Calculated properties

Crystal  Symmetry  System  Functional  Result
Cu2CaGeS2Se2  No. 5  -  HSE12  calculated band gap 2.58 eV
Ti3VO8  No. 21  -2.25% equibiaxial strain in (100)  r²SCAN  volume 11.0 Å³ per atom
Y4C2SeS  R3m  -  r²SCAN  energy of formation -1.45 eV per atom
Hf3TiTa4Si4  No. 38  -  r²SCAN  lattice constant a 5.384 Å; lattice constant b 5.383 Å; lattice constant c 14.44 Å; density 11.26 g/cm³; mean distance to the nearest neighbour 2.699 Å; shortest distance from Hf to its first shell of neighbours 2.698 Å